{"compound": "Al1 As8 Ga3 In4", "space_group": "Pm, #6", "system": "neutral In on the Ga site (site 1 of 3), 32-atom cell, from the pure elements", "method": "DFT-PBEsol", "E_form [eV]": 0.3}
{"compound": "Co5 Cu1 Pt6", "system": "thin film exposing the (010) face, about 11 Å thick ({110} on the underlying tetragonal axes), with Fe for the outermost Co", "method": "HISS", "calculated band-gap energy [eV]": 0.0}
{"compound": "Al2 Sc1", "space_group": "P6/mmm, #191", "system": "(11-20) slab, 8.9 Å film", "method": "hybrid DFT (HSE06)", "calculated band-gap energy [eV]": 0.0, "measured": "bulk Al2 Sc1 (C15 (Cu2Mg type), Fd-3m): band gap 0 eV (a metal, no gap)"}
{"compound": "Cu2 Mg1 Y1", "space_group": "Fm-3m, #225", "system": "(110) slab, 11.6 Å film", "method": "DFT (r2SCAN)", "work function Φ [eV]": 3.2}